Q: What does r2SCAN molecular dynamics give for the recoil ejection of Cu from the surface of initially bare Cu(111), then modified (added O: 4.6 per nm²) (kick along the outward normal to the Cu atom, which has 9 Cu-Cu and 1 Cu-O bonds to the surface and lies 1.10 Å below the highest atom, 0.66 nm² cell at 0 K, one trajectory after a recoil of 6.947 eV)?
A: The magnetic moment within the Cu's atomic spheres (at 13.01 fs) is 0.00 μB, the magnetic moment within the Cu's atomic spheres (at 23.59 fs) is 0.00 μB, the magnetic moment within the Cu's atomic spheres (at 36.99 fs) is 0.00 μB, the magnetic moment within the Cu's atomic spheres (at 49.1 fs) is 0.00 μB, the magnetic moment within the Cu's atomic spheres (at 65.36 fs) is 0.00 μB and the magnetic moment within the Cu's atomic spheres (at 83.3 fs) is 0.00 μB.